[r2SCAN meta-GGA] Sr2Y2O5 in Pbam: calculated least direct gap = 3.72 eV
[HSE06 hybrid DFT] tetragonal InTe2Tl: calculated band gap = 0.9 eV [lab value: band gap = 0.86 eV (indirect)]
[r2SCAN, for the best-conducting or the mean polarisation] tetragonal ordered PdIn0.5Al0.5 in #123 (remark: above a zero of ε1 at 2.20 eV that is too damped to count): energy of the lowest plasmon for the best-conducting or the mean polarisation = 14.54 eV
[r2SCAN meta-GGA] cubic GeSc4Se3 in #221: density = 4.96 g/cm³, energy above competing phases = 10 meV/atom, cohesive energy = 5.10 eV/atom, states at Fermi level = 0.38 per eV per atom
[r2SCAN meta-GGA] tetragonal Fe7Ni3 in #123, (105) surface: surface energy = 2.4 J/m²
[HSE06 hybrid DFT] monoclinic ScSe2 in #12, temperature: 300: lattice thermal conductivity in its best direction at 300 K by the Boltzmann equation in HSE06 = 8.13 W/(m K), mean lattice thermal conductivity with one isotope of each element at 300 K by the Boltzmann equation in HSE06 = 6.01 W/(m K), share of the heat-carrying phonons' scattering that is by four-phonon collisions at 300 K by the Boltzmann equation in HSE06 = 9.0 %, free path beyond which half of the heat is carried at 300 K by the Boltzmann equation in HSE06 = 30.5 nm, lattice thermal conductivity along a at 300 K by the Boltzmann equation in HSE06 = 2.68 W/(m K), lattice thermal conductivity along b at 300 K by the Boltzmann equation in HSE06 = 8.13 W/(m K)
[r2SCAN meta-GGA] orthorhombic Cu2La2Sn in #65, (061) surface: work function = 3.2 eV
[r2SCAN meta-GGA] orthorhombic NTi2Zr in #65, (041) surface: work function = 2.9 eV
[r2SCAN meta-GGA] cubic ordered Ga0.875Al0.125P in #216: bulk modulus = 88 GPa
[r2SCAN+U] hexagonal Mg2O8Ti3 in #186: free path beyond which half of the heat is carried at 300 K by the Boltzmann equation in r2SCAN+U = 14.5 nm, mean lattice thermal conductivity with one isotope of each element at 300 K by the Boltzmann equation in r2SCAN+U = 5.04 W/(m K), share of the heat-carrying phonons' scattering that is by four-phonon collisions at 300 K by the Boltzmann equation in r2SCAN+U = 10.2 %, rise in the lattice thermal conductivity in r2SCAN+U at 300 K with one isotope of each element = 0.8 %
[r2SCAN+rVV10] orthorhombic Ag4Zn2Zr3 in #66, (132) surface: work function = 4.1 eV
[Meep, on r2SCAN+rVV10] Pt7Cu5 in C2/m: wire-grid extinction ratio at 365 nm = 23.8 dB, wire-grid transmittance at 365 nm = 67 %
[HSE06 hybrid DFT] rhombohedral Sn2Te3 in #166: density = 6.41 g/cm³, energy above competing phases = 25 meV/atom
[DFT-LDA] monoclinic CoOsS4 in #14: reflectance at 58.4 nm by TDDFT = 33.2 %, reflectance at 30.4 nm by TDDFT = 0.71 %, depth of absorption at 58.4 nm by TDDFT = 7.1 nm, depth of absorption at 30.4 nm by TDDFT = 42.2 nm
[AMSET without the carriers' screening of phonons (r2SCAN's bands fitted to HSE06's, with spin-orbit coupling)] monoclinic Hf2N4Zr in #12, temperature: 600, bands: hse06, carriers: electrons, doping: 19: mobility of electrons at 600 K by AMSET = 21 cm²/(V s), mobility of electrons at 600 K by AMSET along the second-best axis = 14 cm²/(V s), share of polar phonons in the pure crystal's scattering of electrons at 600 K = 93 %, rate at which polar phonons scatter electrons in the pure crystal at 600 K = 118.3 per ps, mobility with 10¹⁹ electrons per cm³ at 600 K by AMSET = 19 cm²/(V s), conductivity with 10¹⁹ electrons per cm³ at 600 K by AMSET = 31 S/cm
[HSE06 hybrid DFT] double perovskite CoMnO6Sm2: free path beyond which half of the heat is carried at 300 K by the Boltzmann equation in HSE06 = 59.8 nm, share of the heat-carrying phonons' scattering that is by four-phonon collisions at 300 K by the Boltzmann equation in HSE06 = 5.6 %